{"formula": "WMo8Pt3", "sg": "P2/m", "case": "neutral Mo vacancy (site 1 of 5), 24-atom cell", "xc": "HSE06", "density of states within about 0.4 eV of the Fermi level [states/eV per atom]": 0.686}
{"formula": "V3Pt4Ni", "sg": "Pmmm", "xc": "PBEsol", "density of states within about 0.4 eV of the Fermi level [states/eV per atom]": 1.021}
{"formula": "Au2InSn", "case": "(11-20) film, about 8 Å thick (on the ordered crystal's own axes), with Al for the outermost In", "xc": "LDA", "density of states within about 0.2 eV of the Fermi level [states/eV per atom]": 0.297}
{"formula": "Sn5Ge3O8", "sg": "Pmm2", "case": "sheet, 1 layer", "xc": "r2SCAN+rVV10", "cleavage energy [J/m2]": 0.55}
{"formula": "trigonal germanium ditelluride (GeTe2)", "sg": "P-3m1", "xc": "SCAN+rVV10", "density of states within about 0.4 eV of the Fermi level [states/eV per atom]": 0.530}
{"formula": "YNb2B6", "case": "(10-10) film, about 14 Å thick ({11-20} on the underlying hexagonal axes)", "xc": "HISS", "density of states within about 0.2 eV of the Fermi level [states/eV per atom]": 0.154}
{"formula": "tetragonal LaRhAl4Si2", "sg": "P4/mmm", "case": "neutral Rh vacancy (VRh), 32-atom simulation cell, with respect to the elemental phases", "xc": "PET-OMat-S (machine-learned potential)", "defect formation energy [eV]": 4.05}
{"formula": "GaAlAs2", "sg": "P1", "case": "neutral Al vacancy (site 2 of 3), 24-atom cell", "xc": "PBEsol", "mean outward shift of the defect site's first shell of neighbours [Å]": -0.155, "largest shift of a host atom [Å]": 0.202}
{"formula": "rhombohedral LaHCl2", "sg": "R3m", "xc": "PET-OMAD-S+D3(BJ) (machine-learned potential)", "volume [Å³/atom]": 21.4}
{"formula": "WRh3", "sg": "P63/mmc", "case": "Ti substituting for W, 1 in 6", "xc": "LDA", "remark": "doubtful: it includes the strain energy of another functional's geometry", "substitution energy [eV]": -1.72}
{"formula": "rhombohedral indium gallium zinc oxide (InGaZnO4)", "sg": "R3m", "case": "substitutional Hg impurity at the In site (HgIn), 1 out of 4", "xc": "AK13", "net spin moment of the cell [μB]": 1, "largest spin moment on one atom [μB]": 0.148}
{"formula": "monoclinic Ba2Sr3Ca4", "sg": "C2/m", "xc": "r2SCAN", "density of states within about 0.2 eV of the Fermi level [states/eV per atom]": 1.250}